Computed values

HfSiO4-covered Si(001), Si atom (bonded to 3 O at 1.62 to 1.65 Å and 1 Si at 2.39 Å; 1.2 Å from the defect's centre; 6.1 Å into the amorphous HfSiO4 from the interface) at an O vacancy (charge 0; 5.7 Å into the amorphous HfSiO4 from the interface) in a stack by HSE06 ΔSCF (remark: atoms' shifts narrowly missed their lab check; one small model of the interface; the frozen core made Si's shifts 12% too large in test molecules; includes this model's interface dipole) => ΔEB(Si 2p) referenced to the mean EB inside the Si without the defect 2.55 eV
Ge(100)-(2×1) with each dimer carrying OH on one atom and H on the other, OH always on the same side of the row, reaction O-H* + SiH(NMe2)3 → O-SiH(NMe2)2* + HNMe2 (first ligand exchange), 1.28 nm² cell by ωB97M-V//r2SCAN+rVV10 (remark: not checked against measurements) => energy of adsorption before reaction, with negative values for bound states -0.84 eV, reaction energy from separated reactants to separated products -0.97 eV, energy of reaction from isolated reactants to isolated products, at the best site identified -1.22 eV, ΔE_rxn from the separated reactants to the adsorbed products, prior to desorption -1.23 eV, energy of desorption of the gaseous product 0.25 eV
the reaction CH3CH(CH3)OH* → CH3C(CH3)OH* + H* on Ru(0001) precovered with 1.3 PhEt per nm², 1.59 nm² cell, PhEt: ethylbenzene by optB88-vdW//rev-vdW-DF2 (remark: the same calculation in rev-vdW-DF2 missed its lab check on clean surfaces' barriers) => reaction barrier measured from the adsorbed reactant 0.88 eV
amorphous In-Ga-O with In:Ga = 3:1, O atom (bonded to 3 In and 1 Ga; 3.97 Å from the defect) at interstitial H (charge +1; as a hydroxyl; nearest metals In at 2.7 Å, In at 2.7 Å, In at 2.8 Å, In at 2.9 Å and In at 3.0 Å) by LAK on r2SCAN geometries (remark: such values missed their lab check; a learned potential made the glass; includes a lasting rearrangement of the glass; the sign means little, as η is near 1) => NQCC C_Q for ¹⁷O -1.95 MHz
bixbyite In2O3 (Ia-3, cubic), fluorine interstitial, net spin 2 μB at charge +1 and 1 μB at charge 0 by DD-r2SCAN + one-dimensional multiphonon theory with HSE06 coupling (remark: the same atoms are lower as another defect; from an extrapolated curve; other routes probably dominate; such values missed their lab check badly, and real capture can be far faster) => electron trapping cross-section at 300 K, direct multiphonon mechanism, trap charge +1 before capture 6.4e-21 cm²
cubic Y2O3 (Ia-3, cubic), complex formed by an oxygen-site vacancy and silicon substituting for yttrium, charge +2, C1 symmetry, local vibrational mode: the 2nd highest of 4 by DFT (r2SCAN) (remark: its lab check passed, but had no case like this) => harmonic frequency 782 cm-1, harmonic frequency with the defect's ²⁸Si replaced by ³⁰Si 771 cm-1
t-HfO2:Gd (P42/nmc) with 12.5% Gd on the cation sublattice and 3.12% charge-compensating V_O on the O sublattice, clamped to the polar phase's (111) plane at 0% biaxial strain, in its own lowest orientation, one quasi-random Hf28Gd4O62 cell by r2SCAN+rVV10 (remark: this method missed its lab check; the tetragonal cell is distorted, and is tetragonal only on average) => energy difference from the polar Pca2_1 film, E − E_film(Pca2_1) -9.3 meV per formula unit
Hf0.5Zr0.5O2 (polar orthorhombic Pca2₁) doped with Sr on 3.12% of the cation sublattice and charge-balanced by vacancies on 1.56% of O sites, (001) film at -1% biaxial strain, one quasi-random Zr16Hf15SrO63 cell, uniform polarization reversal through the tetragonal structure by HSE06 on r2SCAN+rVV10 geometries (remark: not checked against measurements) => polarisation switching barrier 52.6 meV per formula unit
clean Ta(110), C atom (in C10H8Mg; bonded to H and 2 C, and to 3 Ta of the surface) of reacted MgCp2 (split into C10H8Mg (on Ta) and 2 × H (on Ta)), coverage 0.81 per nm² by r2SCAN ΔSCF on r2SCAN+rVV10 geometries (remark: not checked against measurements; other products may be lower) => core-level C 1s binding-energy shift (relative to C bonded to H, 2 C and Mg in gaseous MgCp2, after adding the adsorbate-free surface's work function) -0.47 eV, initial-state part of the C 1s shift (relative to C bonded to H, 2 C and Mg in gaseous MgCp2, after adding the adsorbate-free surface's work function) 2.36 eV, final-state (screening) part of the C 1s shift (relative to C bonded to H, 2 C and Mg in gaseous MgCp2, after adding the adsorbate-free surface's work function) -2.83 eV
Ge–O scission by OH⁻(aq) in the Ge(OH)3-OSiH3 cluster representing the oxide of SiGe, 4 further explicit waters, etchant at 1 mol/L, associative path by PBE0-D3(BJ)/SMD//B3LYP-D4 (remark: this method missed its lab check; the change with temperature is unreliable) => log10 of the Eyring rate constant per bond (s⁻¹) at 80 °C and 1 M etchant 8.5
CHCHCCHCHCC(ads) → CHCHCCHCH(ads) + C2(ads) on NiAl(100) with Al termination by RPBE//rev-vdW-DF2 => reaction barrier measured from the adsorbed reactant 1.10 eV
hexafluorobutadiene adsorbed on bare TiN(111), ending in Ti, coverage 1.08 per nm², intact by r2SCAN+rVV10 (remark: the slab's magnetism is unchecked; the slab's magnetism is probably much exaggerated; at best metastable, as a reacted form is lower in r2SCAN+rVV10) => shortest adsorbate–surface F–Ti distance 2.32 Å, largest Δr(C–F) upon adsorption 0.045 Å, largest adsorption-induced change in C-C bond length -0.012 Å